bare (111)-oriented platinum surface, ordered monolayer of the thiol C12H10S (R-SH → RS* + ½ H2, R = biphenyl-4-yl), 4.28 × 10¹⁴ molecules/cm², 2 per cell / r²SCAN+rVV10 on rev-vdW-DF2 geometries (remark: this kind of calculation missed its lab check; such changes were mostly too negative) / change in work function on coating -2.27 eV
lone Ru adatom on the Mn-alloyed W(110) surface, with Mn in 25% of top-layer sites / RPBE (remark: not checked against measurements; the added element's arrangement is assumed) / hopping diffusion barrier in the easiest direction 0.822 eV
bare (0001)-oriented cobalt surface, Cl atom (in BCl; bonded to B) of reacted BCl3 (split into BCl (on Co) and 2 × Cl (on Co)), areal coverage of 1.19 per square nanometer / RPBE ΔSCF on r²SCAN+rVV10 geometries (remark: its lab check passed, but had no case like this; other products may be lower) / core-level Cl 2p3/2 binding energy (from the Fermi level, calibrated to one measured line) 199.09 eV
the gas-phase reaction Si(CH3)3(OCH(CH2N(CH3)2)(CH3)) → Si(CH3)3(OCHCH3) + CH3N(CH2)CH3 / a collision-limit estimate on PBE0-D3(BJ) with Lindemann falloff (remark: not checked against measurements) / log10 of an upper bound on the rate constant in s⁻¹ (300 °C, in 100 Pa of N2) -5.9
amorphous mixed oxide of indium, gallium and zinc in the atomic proportions 1:3:2, Ga atom (bonded to 4 O at 1.80 to 1.86 Å) (the lower in coupling of 2 such), defect-free, melt-quenched sample 4 / r²SCAN (remark: such values missed their lab check; a learned potential made the glass) / quadrupole coupling C_Q of ⁷¹Ga -12.9 MHz / field-gradient asymmetry η 0.44
4H-SiC (P63mc) with P on 2.78% of the Si sites (1.3×10²¹ cm⁻³), periodic array of neutral dopants, site beside 4 C (quasi-cubic), at the undoped r2SCAN lattice, site symmetry 3m, no spin-orbit coupling / LAK on r²SCAN geometries (remark: not checked against measurements; another form is close in energy, and other methods may prefer it) / shift of the valence band edge on doping (aligned at the host's cores) -0.041 eV / spectral weight kept by the valence band edge 98 % / share of the valence band edge on P 0.6 % / shift of the conduction band edge on doping (aligned at the host's cores) -0.084 eV / spectral weight kept by the conduction band edge 99 % / share of the conduction band edge on P 5.7 %
unpassivated clean InAs(110) surface, reaction Sb (adatom) + As (top layer) → Sb (top layer) + As (adatom) (an adatom's exchange into the top layer), A = 1.57 nm² per surface cell / RPBE//r²SCAN+rVV10 (remark: not checked against measurements) / reaction energy 0.37 eV
(2×1) Si(100) with Cl on every dimer atom, one each, etch step Cl2(g) → Cl (held as an anion, near the surface but with no covalent bond to it) + Cl (on the site's own Si and its neighbour Si), with the surface's Si-Si parted (the first reaction of Cl2 near the Si-Si back bond of (*Si)2(*SiCl)SiCl), surface area of 1.18 nm² per cell / r²SCAN+rVV10 (remark: not checked against measurements) / adsorption energy before reaction (negative if bound) -0.18 eV / reaction energy (from the separated reactants to the product) -0.27 eV
fluorinated MgO(111), with 13.1 bridging F per nm², recoil ejection of F from the surface, kick along the outward normal to the F atom, which has 3 F-Mg bonds to the surface and is outermost, 0.91 nm² cell at 0 K / r²SCAN+rVV10 on r²SCAN geometries (remark: not checked against measurements) / frozen-atom removal energy (to take neutral F far away with every atom frozen) 8.05 eV
hydroxyl-covered (0001) face of alpha-Al2O3 bearing 15.3 bridged OH groups per square nanometre, C atom (in C2F3O2; bonded to 3 F and C) of the adsorbed product of the step OH* + CF3COOH → O2CCF3* + H2O, areal coverage of 0.73 per square nanometer / PBEsol ΔSCF on r²SCAN+rVV10 geometries (remark: its lab check passed, but had no case like this; the product may have lower forms) / core-level C 1s binding energy (from the vacuum level of the adsorbate-free surface, calibrated to one measured line) 296.62 eV
amorphous mixed oxide of indium, gallium and zinc in the atomic proportions 2:1:1, Ga atom (bonded to 4 O at 1.78 to 1.91 Å), defect-free, melt-quenched sample 7 / HSE06 on r²SCAN geometries (remark: such values missed their lab check; a learned potential made the glass; the sign means little, as η is near 1) / quadrupole coupling C_Q of ⁷¹Ga -18.2 MHz
gaseous Ga(GeH3)Cl2, name: dichloro(germyl)gallium / ωB97M-V without VV10//ωB97X-D3(BJ) (remark: not checked against measurements) / mean static electronic polarizability 13.8 Å³
gaseous MgCp2, name: bis(cyclopentadienyl)magnesium / PBE0-D3(BJ)//ωB97X-D3(BJ) (remark: not checked against measurements) / vertical ionization energy 7.92 eV / adiabatic ionization energy 7.80 eV
ordered Hf0.5Zr0.5O2 (space group Pc), V_O defect, polar orthorhombic phase, Hf and Zr in alternate (001) planes, charge -1, spin 1/2, on the O site with 2 Hf and 2 Zr at a mean 2.19 Å, about C1 symmetry, nucleus: Hf with 6 O at 2.04 to 2.23 Å, 3.39 Å from the atom with the most spin / DD-PBE0 on HSE06 geometries (remark: hardly checked against measurements for such a metal; the isotropic part lacks core polarization) / isotropic ¹⁷⁷Hf hyperfine coupling a 58.4 MHz / axial ¹⁷⁷Hf hyperfine coupling b (A∥ = a + 2b) 4.95 MHz
Hf(OEt)4 adsorbed on TiN(111), with a full layer of O in the places of the next N, and H on one O in three, coverage 0.62 per nm², intact / r²SCAN+rVV10 (remark: an idealized termination; at best metastable, as a reacted form is lower in r2SCAN+rVV10) / net Bader charge on the adsorbate 0.12 e / work function change on adsorption -0.39 eV
α-cristobalite SiO2(101) with 4.9 single silanols per nm², adsorbed product of the step Hf-O-H* + LaCp3 → Hf-O-La(C5H5)2* + CpH (earlier: HfCl4 binds at O-H and loses Cl as HCl, then H2O replaces the grafted group's Cl with OH, releasing HCl (three times)), coverage 0.61 per nm² / r²SCAN on r²SCAN+rVV10 geometries (remark: the product may have lower forms) / shift of the vacuum level by the adsorbate (relative to the adsorbate-free surface) -0.55 eV